{"formula": "Ba10As6O26", "sg": "P-3, No. 147", "xc": "r²SCAN", "density [g/cm³]": 5.05, "energy above competing phases [meV/atom]": 19, "cohesive energy [eV/atom]": 5.13}
{"formula": "Cr2Ni8O11", "sg": "P-1, No. 2", "xc": "a search for hops corrected in HSE06 (with a learned potential, which alone relaxed some or all structures)", "migration barrier for interstitial Cu along the easiest path, by HSE06 [eV]": 2.11}
{"formula": "SrCu2SiSe4", "sg": "P3121", "xc": "r2SCAN+rVV10", "net magnetic moment [μB per atom]": 0.00}
{"formula": "MnRa2O3(210) slab", "sg": "Pnma, No. 62", "xc": "r²SCAN", "remark": "on (210), next to O and Ra", "barrier to splitting adsorbed H2 in r2SCAN [eV]": 0.10, "transition-state energy for splitting H2 in r2SCAN [eV]": -0.03}
{"formula": "ZrTa8S", "sg": "P4/nmm", "xc": "r²SCAN", "bulk modulus [GPa]": 119}
{"formula": "In14Mg9GeS32", "sg": "R3m, No. 160", "xc": "HSE06", "computed band gap [eV]": 0.97}
{"formula": "Cr5C4", "sg": "I4/m, No. 87", "xc": "r²SCAN", "density [g/cm³]": 5.89, "energy above competing phases [meV/atom]": 37, "cohesive energy [eV/atom]": 5.29, "states at Fermi level [per eV per atom]": 0.58}
{"formula": "AgK2Sb", "sg": "Cmcm, No. 63", "xc": "r²SCAN", "electronic permittivity by r2SCAN": 6.48}